Simulation summary

1. YCuOSe (100) surface in P4/nmm, no. 129, 5.8 Å thick film: DFT (r2SCAN) surface energy γ 1.02 J/m²
2. RuPt (110) surface in P4/mmm, no. 123, 5.7 Å thick film: vdW-DF3-opt1 surface energy γ 2.80 J/m²
3. Cu$_{5}$Si (10-10) surface in P-62m, no. 189, 7.6 Å thick film: DFT (LDA) (remark: doubtful: it includes the strain energy of another functional's geometry) surface energy γ 1.82 J/m²
4. L21 ScCu$_{2}$Al (110) surface, 8.7 Å thick film: rVV10 (remark: doubtful: it includes the strain energy of another functional's geometry) surface energy γ 1.61 J/m²
5. PdZrSb$_{2}$ (100) surface in P4/nmm, no. 129, 6.3 Å thick film: r2SCAN+SOC (remark: doubtful: it includes the strain energy of another functional's geometry) surface energy γ 0.98 J/m²
6. Pt8PdAl2 in C2/m, (001) surface, 17.8 Å film: PET-OMat-S (machine-learned potential) surface energy γ 1.78 J/m²
7. Hf$_{5}$NbIn$_{2}$ (100) surface in I4/mmm, no. 139, 6.5 Å thick film: hybrid DFT (HSE06) (remark: doubtful: it includes the strain energy of another functional's geometry) surface energy γ 1.75 J/m²
8. SrCuGe (11-20) surface in P-6m2, no. 187, 12.5 Å thick film: TM (remark: doubtful: it includes the strain energy of another functional's geometry) surface energy γ 1.08 J/m²
9. LaPdGaAl (11-20) surface in R3m, no. 160, 4.2 Å thick film: hybrid DFT (HSE06) (remark: doubtful: it includes the strain energy of another functional's geometry) surface energy γ 1.27 J/m²
10. CaCu$_{2}$Si (10-10) surface in P6$_{3}$/mmc, no. 194, 3.5 Å thick film: r2SCAN+rVV10 surface energy γ 1.62 J/m²
11. CaIr$_{2}$Zn$_{4}$ (101) surface in I4/mmm, no. 139, 4.1 Å thick film: HSEsol (remark: doubtful: it includes the strain energy of another functional's geometry) surface energy γ 1.49 J/m²
12. Y$_{3}$Au$_{2}$Zn$_{3}$ (010) surface in Cmcm, no. 63, 10.3 Å thick film: r2SCAN+SOC (remark: doubtful: it includes the strain energy of another functional's geometry) surface energy γ 1.03 J/m²